DFT results

Q: What does transition-state theory on r²SCAN+rVV10 give for the reaction O-H* + MoO2Cl2 → O-MoO2Cl* + HCl at a full inhibitor layer of CF3C2H4SH (bound by CF3C2H4SH + OH* → C3H4SF3* + H2O; 2.7 per nm²) on amorphous Al2O3 with 7.2 OH per nm² (1.11 nm² cell, gas at 10 Pa) (remark: not checked against measurements; an unconfirmed saddle; one patch of a glass that a learned potential made; the slab has a lower form; with estimated vibrations)?
A: The log10(ν / s⁻¹) of the reaction out of the adsorbed state at 400 °C is 13.2 and the log10[k(400 °C)/s⁻¹] for the adsorbed precursor state reacting is 4.0.

Q: What does HSE06 ΔSCF on r²SCAN+rVV10 geometries give for a C atom (in a molecule with no bond to the surface; bonded to H, O and C) of intact adsorbed butanal on amorphous SiO2 with 4.1 OH per nm² (coverage 0.69 per nm²) (remark: its lab check passed, but had no case like this; one small patch, and a learned potential made the glass; the surface is metastable, as it has a lower form; at best metastable, as a reacted form is lower; less sure, as electrons probably drifted into a level that the hole pulls down)?
A: The C 1s core-level binding energy (CLBE, from the surface's pre-adsorption vacuum level, aligned to one measured peak) is 294.07 eV.

Q: What does ωB97M-V//ωB97X-D3(BJ) give for the exit-channel complex of the gas-phase AlH(CH3)2 + Si2Cl6 → AlH(SiCl3)(CH3) + SiCl3CH3 silylation (singlet state) (remark: not checked against measurements)?
A: The ΔH(298 K) relative to separated reactants is -78.0 kJ mol⁻¹.

Q: What does r2SCAN meta-GGA give for ZnO (P63mc) at a doping level of 1.2×10²¹ cm⁻³ (2.78% substitution of Zn by Nb) (periodic array of neutral dopants, at the undoped r2SCAN lattice, site symmetry m, no spin-orbit coupling) (remark: not checked against measurements; another form is close in energy, and other methods may prefer it; the mass is rough, as the band is strongly mixed; dopant states pin the Fermi level, so the carrier count is an estimate)?
A: The conduction band velocity renormalization v/v_undoped at the nominal Fermi level for one electron per dopant (corrected for Brillouin-zone folding) is 0.86.

Q: What does r²SCAN+rVV10 give for the 180° DW on (110) in o-HfO2 (Pca21) (a twin that exchanges a and b, by the operation (b,-a,-c)) (remark: not checked against measurements)?
A: The polarization discontinuity across the wall, O retained in its cation tetrahedron is 108.0 μC cm⁻² and the wall-normal expansion is 7 pm.

Task: estimate the B2GP-PLYP-D3(BJ)//ωB97X-D3(BJ) result for gaseous 1,3,5-C6H3F3 (name: 1,3,5-trifluorobenzene) (remark: the ion is at best metastable).
Answer: adiabatic electron affinity -0.60 eV

Task: estimate the CCSD(T)//ωB97X-D3(BJ) result for the gas-phase dissociation Sb(OEt)2 → Sb(OEt) + OEt (remark: not checked against measurements; a structure keeps a stray imaginary mode).
Answer: dissociation energy at 0 K 2.90 eV

Q: What does rev-vdW-DF2 give for CH3C(CH2)N* on Ni(111)?
A: The sum of net atomic Bader charges over the adsorbate is -0.64 e, the adsorption-induced work function shift Δφ for a surface area of 0.85 nm² per adsorbate is -0.77 eV and the harmonic ν_max of the adsorbate is 3027 cm⁻¹.